Simulation summary

scalar-relativistic LDA predicts that an isolated neutral Rb–La atom pair (lowest state found, impact parameter b = 0, vs. E$_{cm}$) (remark: not checked against measurements) has a distance of closest approach (at 1000 eV) of 0.697 Å and a distance of closest approach (at 3000 eV) of 0.4943 Å.

r2SCAN+rVV10 gives pseudomorphic Re on Mo(110) (1 monolayer) a work function of 5.07 eV, a shortest distance from the first layer to substrate Mo of 2.61 Å, a Bader charge per atom of the first layer of -0.28 e, a magnitude of the top layer's Hirshfeld spin moment per atom of 0.00 μB and a top layer's d-band centre relative to the Fermi level of -0.94 eV.

transition-state theory on r2SCAN+rVV10 (no better than guessing on published processes) gives the initial uptake of B2H6 with no inhibitor on bare Si(100), with buckled dimers (p(2×2)) versus dried amorphous SiO2, with strained, exposed Si and 1.4 free OH per nm² (precursor pressure of 10 Pa) (remark: this method missed its lab check on sticking probabilities; first steps on ideal surfaces, not a film's selectivity; one patch of a glass that a learned potential made; the slab has a lower form; this approach missed its lab check on selectivity; uptake on bare Si may be too low) a log10 of the uptake rate on bare Si over that on dried SiO2 (400 °C) of 3.9.

r2SCAN+rVV10 gives the reaction [C2H6N]* + Mo(C6H6)2 → [C2H6N]Mo(C6H6)* + C6H6 at a full inhibitor layer of bis(dimethylamino)dimethylsilane (bound by SiMe2(NMe2)2 → SiC4H12N* + C2H6N*; 1.1 per nm²) on TiN(100) (clean surface) (surface cell area 1.78 nm²) (remark: not checked against measurements; a structure isn't fully relaxed; other bonds change too) a reaction energy (from the separated reactants to the separated products) of -0.37 eV.

ωB97M-V//r2SCAN+rVV10 with a CCSD(T) cluster correction predicts that the reaction SiH4 → SiH3* + H* (opening one of the surface's Si-Si bonds) on Si(100)-2×1:H, with a single H on every dimer atom (surface cell area 1.18 nm²) (remark: r2SCAN+rVV10 missed its lab check on barriers) has a transition-state energy (relative to the separated reactants) of 2.32 eV.

HSE06 ΔSCF on r2SCAN+rVV10 geometries gives a C atom (in C4H12NSi; bonded to 3 H and Si; C-Si 1.86 Å) of the adsorbed product of the step SiMe2(NMe2)2 → SiMe2(NMe2)* + NMe2* on clean (0001)-oriented α-Al$_{2}$O$_{3}$ surface (0.73 nm⁻² coverage) (remark: not checked against measurements; the product may have lower forms) a core-level C 1s binding-energy shift (relative to C bonded to 3 H and Si in gaseous SiMe2(NMe2)2) of -0.51 eV.

HSE06 predicts that Fe$_{Ga}$-H$_{i}$ in hexagonal GaN (charge +1, spin 5/2, about C3v symmetry, nucleus: Fe with 4 N at 1.91 to 2.21 Å, 1 H at 2.04 Å and 3 Ga at 2.65 Å, part of the defect and with the most spin) (remark: transition-metal guests' couplings missed their lab check; the orbital term is left out, and may be large) has a principal ⁵⁷Fe hyperfine value (smallest in size) of -6.97 MHz, a principal ⁵⁷Fe hyperfine value (middle in size) of -6.97 MHz, a principal ⁵⁷Fe hyperfine value (largest in size) of -7.93 MHz and a core-polarization part of the isotropic ⁵⁷Fe hyperfine coupling of -26.3 MHz.

RPBE-D3//r2SCAN+rVV10 predicts that Sn(tBu)(NMe2)3 adsorbed on α-cristobalite SiO2(101) with 4.9 single silanols per nm² (molecular adsorption, coverage 0.61 nm⁻²) (remark: the same calculation in r2SCAN+rVV10 missed its lab check) has an adsorption energy (negative if bound) of -1.23 eV.

PBE0-D3(BJ) gives gaseous Sr(nacnac)2 (nacnac: N,N'-dimethyl-2,4-pentanediiminato) a Sr-N distance (centre to ligand) of 2.478 Å, an intrinsic atomic orbital charge on the central Sr of 1.82 e and a Bader charge on the central Sr of 1.62 e.

LAK + Boltzmann transport with a constant relaxation time predicts that LuAl [Pbcm] (r2SCAN structure, axes c < a < b) (remark: the same calculation in r2SCAN missed its lab check on Hall coefficients for a constant mean free path; the mean Hall coefficient's sign depends on the scattering that is assumed) has an ordinary weak-field Hall coefficient at 295 K (negative if electron-like) (field along a) of 3.70 ×10⁻¹⁰ m³/C, an ordinary weak-field Hall coefficient at 295 K (negative if electron-like) (field along b) of -0.469 ×10⁻¹⁰ m³/C, an ordinary weak-field Hall coefficient at 295 K (negative if electron-like) (field along c) of 0.881 ×10⁻¹⁰ m³/C and an ordinary weak-field Hall coefficient at 295 K (negative if electron-like) (averaged over directions) of 1.37 ×10⁻¹⁰ m³/C.

r2SCAN with HSE06 band edges gives Fe$_{i}$ in α-Ga$_{2}$O$_{3}$ [R$\bar{3}$c] (remark: a lower state may be missing; less sure for a partly filled d or f shell; the host's gap may be too narrow) a transition level above valence band (+2/+1) of 4.28 eV and a transition level below conduction band (+2/+1) of 0.35 eV.

RPBE predicts that InP [F$\bar{4}$3m] (under [100] uniaxial compressive stress) has a true compressive stress (at 24% compressive strain) of 6.62 GPa, a true compressive stress (at 26% compressive strain) of 6.63 GPa, a true compressive stress (at 28% compressive strain) of 6.57 GPa and a true compressive stress (at 30% compressive strain) of 6.59 GPa.

scalar-relativistic r2SCAN gives an isolated neutral He–Ca atom pair (state: lowest found, ratio: interaction energy / unscreened nuclear repulsion energy) (remark: not checked against measurements) a screening function (0.25 Å apart) of 0.296, a screening function (0.3 Å apart) of 0.246, a screening function (0.35 Å apart) of 0.203, a screening function (0.4 Å apart) of 0.168, a screening function (0.45 Å apart) of 0.139 and a screening function (0.5 Å apart) of 0.117.

r2SCAN with semicore states gives an O atom (bonded to 1 In, 1 Ga and 1 Zn at 1.79 to 2.08 Å) in low-density non-crystalline InGaZnO$_{4}$ (mass density 5.53 g/cm³) (defect-free quenched configuration #6) (remark: such values missed their lab check; a learned potential made the glass) a quadrupole coupling C_Q of ¹⁷O of 5.24 MHz.

PBE0-D3(BJ)//ωB97X-D3(BJ) gives F⁺ fragment ion production via e⁻ + MoF$_{3}$Cl → MoF$_{2}$Cl + F⁺ + 2e⁻ in the gas phase (remark: not checked against measurements) a thermochemical threshold energy at 0 K of 21.93 eV.

r²SCAN predicts that Hg segregated at the Σ7 (321)[$\bar{1}$11] symmetric tilt grain boundary in fcc Al (substituted for Al where the boundary is most open, one solute atom per 1.19 nm² of grain boundary) (remark: this method missed its lab check) has a segregation energy from a substitutional site in bulk Al (negative if bound) of -0.47 eV.